Computed values

With DFT (r2SCAN), we obtain for Ga₈As₇N (F4̄3m, cubic) a calculated density of 5.39 g/cm^3, an energy above the convex hull of competing phases of 135 meV atom⁻¹, a cohesive energy per atom of 3.32 eV atom⁻¹ and a DOS at the Fermi level of 0.06 per eV per atom. Calculations on kyawthuite (BiSbO₄) (C2/c, monoclinic) with DFT (r2SCAN) yield a calculated density of 8.31 g/cm^3, an energy above the convex hull of competing phases of -73 meV atom⁻¹ and a cohesive energy per atom of 4.21 eV atom⁻¹.